Computed values

Within spin-polarized r²SCAN+rVV10 on geometries relaxed without spin, ferroelectric t-BaTiO₃(001) (P4mm) between (001)-oriented aluminum plates with no voltage across them (16 cation planes thick, ending in TiO2 below and BaO above, fcc Al strained to fit the film, started as one domain, polarized away from the top interface) (remark: the same calculation in HSE06 missed its lab check; an electrode reconstructed; carriers spilled into the film in r2SCAN+rVV10, so barriers and fields reflect a pinned band edge, not the interface) is found to have an electron Schottky barrier height with polarization pointing away from the interface of -0.40 eV, a Schottky barrier for electrons ΦBn (P toward the contact) of -0.13 eV, a depth of the valence-band maximum below the electrode Fermi level (P away from the interface) of 2.62 eV and a hole barrier height for polarization directed toward the interface of 2.34 eV.
a shorted capacitor of wurtzite Al0.67Sc0.33N (0001) on Ti-ended TiN(111) and under W(110) (8 cation planes thick, ordered alloy with zigzag chains of the rarer cation, rock-salt TiN and bcc W strained to fit the film, abrupt single-domain model, polarized toward the top interface) was studied in LDA on r²SCAN+rVV10 geometries (remark: the same calculation in HSE06 missed its lab check; the bottom electrode is strained by up to 5.6%), where its electron Schottky barrier height with polarization pointing away from the interface equals 0.49 eV, its Schottky barrier for electrons ΦBn (P toward the contact) equals 1.18 eV, its depth of the valence-band maximum below the electrode Fermi level (P away from the interface) equals 2.34 eV and its hole barrier height for polarization directed toward the interface equals 1.66 eV.
Within LDA on r²SCAN+rVV10 geometries, a wurtzite Al₀.₈₆B₀.₁₄N(0001) film sandwiched between Ta-terminated TaN(111) electrodes under short-circuit conditions (single-domain film 8 cation planes thick, less abundant cation ordered in zigzag chains, TaN in the rock-salt structure strained to match the film) (remark: the same calculation in HSE06 missed its lab check; an interface reacted) is found to have an electron Schottky barrier height with polarization pointing away from the interface of 1.91 eV, a Schottky barrier for electrons ΦBn (P toward the contact) of 1.98 eV, a depth of the valence-band maximum below the electrode Fermi level (P away from the interface) of 2.62 eV and a hole barrier height for polarization directed toward the interface of 2.55 eV.
a wurtzite Al₀.₈₆Sc₀.₁₄N(0001) thin film sandwiched between WSi₂(110) electrodes under short-circuit conditions (8 cation planes thick, ordered alloy with zigzag chains of the rarer cation, tetragonal WSi2 strained to fit the film, abrupt single-domain model) was studied in RPBE on r²SCAN+rVV10 geometries (remark: the same calculation in HSE06 missed its lab check; the electrode is strained by up to 7.7%; an electrode reconstructed), where its electron Schottky barrier height with polarization pointing away from the interface equals 1.48 eV, its Schottky barrier for electrons ΦBn (P toward the contact) equals 1.88 eV, its depth of the valence-band maximum below the electrode Fermi level (P away from the interface) equals 2.16 eV and its hole barrier height for polarization directed toward the interface equals 1.76 eV.
a shorted capacitor of tetragonal (P4mm) KNbO3 (001) between LaO-ended LaNiO3(001) electrodes (17 cation planes thick, ending in NbO2, cubic perovskite LaNiO3 strained to fit the film, started as one domain, polarity named as it started) was studied in RPBE on r²SCAN+rVV10 geometries (remark: the same calculation in HSE06 missed its lab check; the film split into two opposed domains, so its polarization and field are only means; sensitive to the k-mesh; carriers spilled into the film in r2SCAN+rVV10, so barriers and fields reflect a pinned band edge, not the interface; rough, as the potential in the film isn't linear), where its electron Schottky barrier height with polarization pointing away from the interface equals -0.35 eV, its Schottky barrier for electrons ΦBn (P toward the contact) equals -0.39 eV, its depth of the valence-band maximum below the electrode Fermi level (P away from the interface) equals 1.98 eV and its hole barrier height for polarization directed toward the interface equals 2.02 eV.
a wurtzite Ga₀.₆₇Sc₀.₃₃N(0001) film sandwiched between C-terminated TiC(111) electrodes under short-circuit conditions (single-domain film 8 cation planes thick, less abundant cation ordered in zigzag chains, TiC in the rock-salt structure strained to match the film) was studied in PBEsol on r²SCAN+rVV10 geometries (remark: the same calculation in HSE06 missed its lab check; the electrode is strained by up to 6.3%; an electrode reconstructed; an interface reacted), where its electron Schottky barrier height with polarization pointing away from the interface equals 1.23 eV, its Schottky barrier for electrons ΦBn (P toward the contact) equals 1.36 eV, its depth of the valence-band maximum below the electrode Fermi level (P away from the interface) equals 1.82 eV and its hole barrier height for polarization directed toward the interface equals 1.69 eV.
Within HSE06 band edges on the r²SCAN+rVV10 line-up, a shorted capacitor of polar (Pca21) Hf0.5Zr0.5O2 (001) between N-ended TiN(111) electrodes (8 cation planes thick, ordered alloy, rock-salt TiN strained to fit the film, abrupt single-domain model, polarization counted from cubic fluorite, with 1/2 H added for each outermost cation at its top interface, polarized away from the top interface) (remark: this method missed its lab check; an electrode reconstructed) is found to have an electron Schottky barrier height with polarization pointing away from the interface of 2.45 eV, a Schottky barrier for electrons ΦBn (P toward the contact) of 4.75 eV, a depth of the valence-band maximum below the electrode Fermi level (P away from the interface) of 3.38 eV and a hole barrier height for polarization directed toward the interface of 1.08 eV.
Within HSE06 band edges on the r²SCAN+rVV10 line-up, a wurtzite Al₀.₆₇Sc₀.₃₃N(0001) thin-film capacitor with its top and bottom Mo(110) electrodes shorted together (8 cation planes thick, ordered alloy with zigzag chains of the rarer cation, bcc Mo strained to fit the film, single domain, with Mg in place of all the outermost cations at its top interface, polarized toward the top interface) (remark: this method missed its lab check; an interface reacted) is found to have an electron Schottky barrier height with polarization pointing away from the interface of 1.15 eV, a Schottky barrier for electrons ΦBn (P toward the contact) of 1.35 eV, a depth of the valence-band maximum below the electrode Fermi level (P away from the interface) of 2.95 eV and a hole barrier height for polarization directed toward the interface of 2.75 eV.